First-principles data

formula, space group, case, method, remark, result
a-InGaO (In:Ga = 1:5), -, "O atom (bonded to 3 Ga at 1.84 to 2.15 Å), defect-free, quenched sample 8", DFT (r2SCAN), such values missed their lab check; a learned potential made the glass, quadrupole coupling C_Q of ¹⁷O 5.02 MHz; field-gradient asymmetry η 0.49
a-GaZnO (Ga:Zn = 1:2), -, "mean spectrum of 8 random O atoms, defect-free, quenched sample 7, 1 eV broadening, energy scale calibrated to ZnO's measured peak", LAK with a full core hole on r2SCAN geometries, not checked against measurements; a learned potential made the glass, peak cross-section of the O K-edge absorption (the only peak) 1.01 Mb
beta-Si3N4, -, "pair made of a Hf-on-Si substitution and a C-on-Si substitution, charge +1, spin 1/2, about C1 symmetry, nucleus: N with 2 Si at 1.73 Å, with the most spin", r2SCAN on HSE06 geometries, in a test radical the isotropic part was over 25% off the all-electron value, isotropic ¹⁴N hyperfine coupling a 46.0 MHz; axial ¹⁴N hyperfine coupling b (A∥ = a + 2b) 35.7 MHz
dissociation step *CNH2 → *NH2 + *C on the (110) facet of RuAl terminated by both Al and Ru, -, -, harmonic transition-state theory on r2SCAN+rVV10//rev-vdW-DF2, the same calculation in rev-vdW-DF2 missed its lab check on barriers; the slab's lower magnetic state isn't used, "log10 of the forward rate constant in s⁻¹ (200 °C) -0.5; log10 of the forward rate constant in s⁻¹ (300 °C) 1.7; log10 of the forward rate constant in s⁻¹ (400 °C) 3.4; log10 of the backward rate constant in s⁻¹ (300 °C, per site at unit coverages) 1.1"
P63mc GaN containing 2.7×10²¹ cm⁻³ of Sb_N substitutional defects (6.25% of N sites), -, "periodic array of neutral dopants, at the undoped r2SCAN lattice, no spin-orbit coupling", HSE06 on r2SCAN geometries, not checked against measurements, shift of the conduction band edge on doping (aligned at the host's cores) -0.111 eV; spectral weight kept by the conduction band edge 77 %; share of the conduction band edge on Sb 0.8 %
Pd in place of one Al atom in the top plane of the Al-terminated γ-TiAl(110) surface, -, indices of the four-atom cell, RPBE on rescaled rev-vdW-DF2 geometries, the same calculation in rev-vdW-DF2 missed its lab check on pure metals, "substitution energy (Pd taken from solid Pd, Al returned to solid Al) -0.63 eV; segregation energy (from the like site 5.5 Å deep, negative if this site is favored) -0.31 eV"
alpha-quartz SiO2, -, "pair made of a P-on-Si substitution and a Ga-on-Si substitution, charge +1, spin 1/2, about C1 symmetry, nucleus: Si with 4 O at 1.59 to 1.69 Å, 1.69 Å from the atom with the most spin", DD-PBE0 on HSE06 geometries, "HSE06, which gave the structure, may spread the hole too far; the isotropic part lacks core polarization", isotropic ²⁹Si hyperfine coupling a 30.2 MHz; axial ²⁹Si hyperfine coupling b (A∥ = a + 2b) -0.68 MHz
rutile SnO2, No. 136, "Fe-on-Sn substitution, net spin 4 μB at charge 0 and 5 μB at charge -1", hybrid DFT (HSE06), such values missed their lab check, "relaxation energy (charge 0, from the geometry of charge -1) 0.83 eV; Huang Rhys factor (charge 0, from the geometry of charge -1) 16; effective phonon energy (charge 0, along the 0/-1 configuration coordinate) 44 meV; relaxation energy (charge -1, from the geometry of charge 0) 1.05 eV; Huang Rhys factor (charge -1, from the geometry of charge 0) 20; effective phonon energy (charge -1, along the 0/-1 configuration coordinate) 48 meV"
an O vacancy near the interface of orthorhombic HfO2(100) on amorphous SiO2, -, "4.6 Å into the amorphous SiO2 from interface 2, at a site bonded to 2 Si", HISS, one site in one model; not converged with the cell's size; the same calculation in HSE06 missed its lab check, effective correlation energy U (charge +1) -2.75 eV
NiSi, Pnma, "randomly placed Rh atoms on Ni sites, 3.1 per 100 lattice sites, or 6% of the Ni sites", LDA on PBEsol geometries, -, density of states at the Fermi level 0.27 states/(eV atom)
"elementary step Co(CH2CHCH2)(CO)3* → Co(CH2CHCH)(CO)3* + H* on CoSi(100) (Co/Si termination, CH3 precoverage 5.1 nm⁻²)", -, 1.56 nm² cell, harmonic transition-state theory on RPBE//rev-vdW-DF2, "may be too fast, as any rise to the separated fragments isn't counted", "log10 of the reaction probability per collision from the gas (300 °C, if the layer doesn't block it) -19.5"
wurtzite GaN, P63mc, "Rh on Ga's site, charge +1, spin 1/2, about C1 symmetry, nucleus: Ga with 4 N at 1.93 to 1.98 Å, 3.25 Å from the atom with the most spin", r2SCAN on HSE06 geometries, the isotropic part lacks core polarization; in a test radical the isotropic part was over 25% off the all-electron value, isotropic ⁶⁹Ga hyperfine coupling a 37.3 MHz; axial ⁶⁹Ga hyperfine coupling b (A∥ = a + 2b) 3.17 MHz
W5Si3, I4/mcm, "W5Si3-type structure, in tension along [100], other stresses relaxed", DFT (r2SCAN), -, distance between the W-Si neighbours that the load stretches most (at 0% tensile strain) 2.583 Å; distance between the W-Si neighbours that the load stretches most (at 1% tensile strain) 2.598 Å; distance between the W-Si neighbours that the load stretches most (at 2.5% tensile strain) 2.622 Å; distance between the W-Si neighbours that the load stretches most (at 5% tensile strain) 2.667 Å; distance between the W-Si neighbours that the load stretches most (at 7.5% tensile strain) 2.719 Å; distance between the W-Si neighbours that the load stretches most (at 10% tensile strain) 2.785 Å
GaSb, F-43m, "recoiling Sb atom, bonded to 4 Ga, 144-atom cell at 0 K, kicked along [1 0.08 0.09], 55° from pointing at a bonded neighbour, on a line that passes 1.6 Å from the Ga atom 4.8 Å ahead, one trajectory after a recoil of 15.7 eV", r2SCAN molecular dynamics, -, "number of vacant Ga sites left 0.00; number of vacant Sb sites left 1; number of atoms left out of place (interstitial, shifted or on another element's site) 2; number of atoms that took a like atom's site 0.00; final distance of the struck atom from its site 5.2 Å"
gas-phase dissociative ionization e⁻ + RhCp(vtms)(CO) → RhCp(CO)⁺ + SiMe3(vinyl) + 2 e⁻, -, vtms: vinyltrimethylsilane, ωB97M-V//ωB97X-D3(BJ), not checked against measurements, thermochemical threshold energy at 0 K 8.71 eV
"hydroxylated α-Al2O3(0001), with 15.3 bridging OH per nm²", -, "O atom (in C4H10AlO4; bonded to C and Al; accepting an H bond from O) of the adsorbed product of the step O-AlMe(OiPr)* + O3 → O-Al(OiPr)(OOOMe)* (earlier: AlMe2(OiPr) monomer binds at O-H and loses Me as CH4), coverage 0.73 per nm²", PBEsol ΔSCF on r2SCAN+rVV10 geometries, not checked against measurements; the product may have lower forms, core-level O 1s binding-energy shift (relative to O bonded to C and Al in gaseous AlMe2(OiPr)) -2.03 eV
Co/Si-terminated CoSi2(110) with adsorbed SiFI2, -, -, rev-vdW-DF2, -, net Bader charge on the adsorbate -0.08 e; work function change on adsorption (one adsorbate per 1.21 nm²) 0.08 eV; highest harmonic wavenumber of the adsorbate 824 cm-1
NbSi2, P6222, "Co on Si's site, rich limits set by the pure elements or spontaneous vacancies, ignoring other compounds", PBEsol on r2SCAN geometries, not checked against measurements, "solution energy (Nb-rich, Co from bulk Co) 0.60 eV; solution energy (Si-rich, Co from bulk Co) 1.59 eV"
aqueous Nb-O scission with OH⁻ as the etching species (NbO(OH)2-ONbO(OH)2 cluster for Nb2O5), -, "3 further explicit waters, etchant at 1 mol/L, hydrolysis", r2SCAN-D4/SMD//B3LYP-D4, "this method missed its lab check; the change with temperature is unreliable; rough, as its top isn't a saddle; the metal has fewer neighbors than in many solids, so may react far more easily than its film; the metal may hold too few waters; ωB97M-V's barriers on metals are below measured ones; forms with a further bridge, which can be much lower, were left out", "log10 of the Eyring rate per bond in s⁻¹ (80 °C, 1 mol/L of etchant) 8.7"
bare Cu(100), -, "ordered monolayer of the phosphonic acid C6H6F9O3P (R-PO(OH)2 → RPO3H* + ½ H2, R = 1H,1H,2H,2H-perfluorohexyl), 2.25 molecules per nm², 1 per cell", rev-vdW-DF2, -, number of gauche bonds in the tails 0 per cell; mean number of bonds to the surface 4 per molecule; mean bond length from the molecule's O to the surface's Cu 2.15 Å
"Co/α-MoO3(010) (single adatom, clean surface)", -, unreacted with the surface, DFT (PBEsol), the same calculation in r2SCAN+rVV10 missed its lab check; an atom lies within the surface, binding energy against the free atom (positive if bound) 5.14 eV
ordered Ga0.25Al0.75P, No. 215, "Ta-on-Al substitution, an ordered alloy", hybrid DFT (HSE06), -, "distance from the Ta atom to its nearest neighbour, P (charge +2) 2.40 Å; displacement of the Ta atom from the lattice site (charge +2) 0.01 Å; distance from the Ta atom to its nearest neighbour, P (charge +1) 2.41 Å; displacement of the Ta atom from the lattice site (charge +1) 0.01 Å; distance from the Ta atom to its nearest neighbour, P (charge 0) 2.43 Å; displacement of the Ta atom from the lattice site (charge 0) 0.00 Å"
a-InGaO (In:Ga = 1:2), -, "O atom (bonded to 2 In and 1 Ga; 2.76 Å from the defect) at interstitial H (charge -1; as H on metal; nearest metals In at 1.9 Å, In at 2.0 Å, Ga at 3.2 Å, Ga at 3.2 Å and In at 3.5 Å)", DFT (r2SCAN), such values missed their lab check; a learned potential made the glass; usually not the lowest form at this charge; includes a lasting rearrangement of the glass, quadrupole coupling C_Q of ¹⁷O 4.82 MHz; field-gradient asymmetry η 0.50
the reaction IrF6* → IrF5* + F* on Ir(100), -, -, harmonic transition-state theory on optB88-vdW//rev-vdW-DF2, the same calculation in rev-vdW-DF2 missed its lab check on barriers, "log10 of the forward rate constant in s⁻¹ (200 °C) 12.2; log10 of the forward rate constant in s⁻¹ (300 °C) 12.3; log10 of the forward rate constant in s⁻¹ (400 °C) 12.4; log10 of the backward rate constant in s⁻¹ (300 °C, per site at unit coverages) 0.4; log10 of the reaction probability per collision from the gas (300 °C) 0.0"
wurtzite Al0.67Sc0.33N with Y on 16.7% of the cation sites, -, "(0001) film at -2% biaxial strain, one quasi-random Al24Sc16Y8N48 cell, uniform polarization reversal through the layered hexagonal structure", DFT (PBEsol), the same calculation in r2SCAN+rVV10 missed its lab check; real films switch at far lower fields, intrinsic coercive field from the path's steepest slope (forward) 30.5 MV/cm; intrinsic coercive field from the path's steepest slope (backward) 30.3 MV/cm
a-InZnO (In:Zn = 2:1), -, "O atom (bonded to 1 In and 3 Zn; 3.34 Å from the defect) at an O vacancy with one H 3.8 Å away (charge -1; as H on metal; the missing O was bonded to 3 In and 1 Zn; the metals nearest to the vacant site are Zn at 1.8 Å, In at 1.8 Å, In at 2.2 Å, Zn at 2.9 Å and In at 3.2 Å)", HSE06 on r2SCAN geometries, "such values missed their lab check; a learned potential made the glass; it may ionize in a larger cell; metals trap two of the electrons, and in HSE06 such forms are almost never as stable as charge +1", quadrupole coupling C_Q of ¹⁷O 1.51 MHz
"BP:Si (F-43m, N_Si = 6.7×10²⁰ cm⁻³, 1.56% of P sites)", -, "periodic array of neutral dopants, at the undoped r2SCAN lattice, no spin-orbit coupling", HSE06 on r2SCAN geometries, not checked against measurements, "dopant scattering potential for holes (rms matrix element times cell volume, between states 0.60 Å⁻¹ apart and 0.33 eV from the band edge) 32 eV Å³"
"2×1-reconstructed Si0.5Ge0.5(100) surface, one Cl per dimer atom", -, "etch step (*Si)GeCl3 + Cl(g) → *Si• + GeCl4(g) (Cl• breaking the last Ge-Si back bond, from the Ge side; once the site has reacted with 2 Cl2), at a site where one Ge atom starts bonded to Cl at 2.17, Cl at 2.18, Cl at 2.19, Si at 2.53 Å, 1.22 nm² cell", r2SCAN+rVV10, not checked against measurements; includes the strain of a crowded layer; one random arrangement of the alloy, desorption energy of the gaseous product 0.34 eV
Rh(CH2CHCH2)(CO)2(ads) → Rh(CH2CHCH)(CO)2(ads) + H(ads) on Rh(211) at a H precoverage of 11.2 nm⁻², -, 1.07 nm² cell, optB88-vdW//rev-vdW-DF2, "the same calculation in rev-vdW-DF2 missed its lab check on clean surfaces' barriers; the layer rearranges into a higher form than its reference, and a lower one may exist; it binds differently on the clean surface", "energy of the transition state less that on the clean surface, both relative to the gas 1.28 eV"
non-crystalline In–Ga–Zn oxide with [In]:[Ga]:[Zn] = 5:1:6, -, "O atom (bonded to 1 In, 1 Ga and 1 Zn; to 1 In, 1 Ga and 2 Zn without the defect; 3.40 Å from the defect) at interstitial H (charge -1; as a hydroxyl; nearest metals Zn at 2.2 Å, Zn at 2.4 Å, In at 2.5 Å, Zn at 2.7 Å and In at 2.7 Å)", DFT (r2SCAN), "not checked against measurements; a learned potential made the glass; it may ionize in a larger cell; metals trap two of the electrons, and in HSE06 such forms are almost never as stable as charge +1; without the cell's charged background, about 0.2 eV higher per unit of positive charge; with the core hole its sign may differ", initial-state O 1s binding-energy shift (relative to its element's mean in the defect-free film) 0.37 eV; initial-state O 1s binding-energy shift (relative to the same atom without the defect) -0.52 eV
ZrB2, No. 191, interstitial Ir, RPBE on r2SCAN geometries, not checked against measurements; may not be converged with the cell's size; it pushes an atom of B off its site, solution energy (against bulk Ir) 7.45 eV
4H-SiC, No. 186, "pair made of a Mg-on-Si substitution and a Be-on-Si substitution, 4H polytype, charge 0, spin 1, on the hexagonal site of Si and the hexagonal site of Si, about C1 symmetry, nucleus: C with 3 Si at 1.85 to 1.86 Å and 1 Mg at 2.16 Å, 3.39 Å from the atom with the most spin", DD-PBE0 on HSE06 geometries, may be spin-contaminated, isotropic ¹³C hyperfine coupling a 17.9 MHz; axial ¹³C hyperfine coupling b (A∥ = a + 2b) 15.9 MHz; net spin on the atom (in its Voronoi cell) 0.344 electrons